{"compound": "amorphous SiO2 (4.1 F nm⁻²)", "system": "ligand transfer F* + SiHCl(CH3)2 → Cl* + SiHF(CH3)2, which hands Cl to a top Si atom (originally bonded to 3 O and 1 F), 1.45 nm² cell", "method": "transition-state theory on r2SCAN+rVV10", "remark": "this method missed its lab check on barriers; one patch of a glass that a learned potential made", "common logarithm of the reaction frequency per free site in s⁻¹ at 150 °C, gas supplied at 1 Torr": -16.5, "common logarithm of the reaction frequency per free site in s⁻¹ at 250 °C, gas supplied at 1 Torr": -13.3, "common logarithm of the reaction frequency per free site in s⁻¹ at 350 °C, gas supplied at 1 Torr": -11.1, "lg(k/s⁻¹) at 150 °C, reactant already adsorbed": -9.4, "lg(k/s⁻¹) at 250 °C, reactant already adsorbed": -5.3, "lg(k/s⁻¹) at 350 °C, reactant already adsorbed": -2.6}
{"compound": "Si(111), with one H on each top Si atom", "system": "etch step (*Si)GeI3 + HF(g) → *SiH + GeI3F(g) (HF breaking the last Ge-Si back bond), 1.15 nm² cell", "method": "transition-state theory on HSE06-D3(BJ)//r2SCAN+rVV10", "remark": "r2SCAN+rVV10 missed its lab check on barriers", "common logarithm of the reaction frequency per free site in s⁻¹ at 25 °C, gas supplied at 1 Torr": -35.7, "common logarithm of the reaction frequency per free site in s⁻¹ at 250 °C, gas supplied at 1 Torr": -19.2, "common logarithm of the reaction frequency per free site in s⁻¹ at 600 °C, gas supplied at 1 Torr": -10.2, "lg(k/s⁻¹) at 25 °C, reactant already adsorbed": -30.3, "lg(k/s⁻¹) at 250 °C, reactant already adsorbed": -12.3}